BiMgBaH (space group P4/nmm, no. 129)
functional: SevenNet-l3i5 (machine-learned potential)
bulk modulus B_0: 31 GPa